DFT results

crystal  symmetry  case  theory  remark  result  experiment
rhombohedral AuAg3  R-3m  -  PBE  -  enthalpy of formation -0.02 eV per atom  -
Cd4ZnSe4Te  R3m  +2% uniaxial strain along [0001]  MACE-MPA-0+D3(BJ) (machine-learned potential)  -  strain energy 2.010 meV/atom; uniaxial stress (+ tensile, − compressive) 1.139 GPa  -
orthorhombic TaTi2NbSi8  Amm2  -  PET-OMAD-S (machine-learned potential)  without LO-TO splitting  highest optical phonon frequency at Γ 455 cm^-1  -
hexagonal Nb5C6  P63/mcm  -  MACE-MPA-0 (machine-learned potential)  -  G_H 112.4 GPa; aggregate Young's modulus Y (VRH) 294.5 GPa; C11 406.8 GPa; C12 185.1 GPa; C13 185.6 GPa; C33 402.1 GPa  -
cubic Ba2ZrSnO6  Fm-3m  +2.4% shear strain between [001] and [110]  r2SCAN  -  ⟨d_NN⟩ 2.243 Å; minimum first-shell distance around Ba 2.918 Å; d_max from Ba to its first coordination shell 2.974 Å  -
orthorhombic TiNiSi4  Amm2  at 8 GPa  LDA  -  volume 12.1 Å3/atom  -
trigonal AgCuCl2  P3m1  +1.2% biaxial strain in the (0001) plane  GFN1-xTB (tight binding)  -  volume 24.0 Å3/atom  -
trigonal ordered Mg0.5Cd0.5Se  P3m1  -  PBEsol  -  calculated minimum direct band gap 1.292 eV  -
SrZrO3  Imma  -  SevenNet-0 (machine-learned potential)  -  enthalpy of formation -3.27 eV per atom  SrZrO3 (Pnma): formation enthalpy = -3.686 eV/atom (298 K)
monoclinic Ti2SiTe6  C2/m  +2% biaxial strain in the (001) plane, other dimensions held  r2SCAN+rVV10  -  DOS within ~0.2 eV of E_F 0.391 states/eV per atom  -
trigonal ZrSnO4  P-3m1  -1.5% biaxial strain in the (0001) plane  PBE+D3(BJ)  -  strain component in the direction normal to (0001) 0.994 %  -
monoclinic Ni3Te2  P21/m  -0.5% biaxial strain in the (001) plane  revPBE  -  DOS within ~0.2 eV of E_F 0.983 states/eV per atom; strain energy 0.397 meV/atom; avg. in-plane stress (+ = tension) -0.801 GPa  -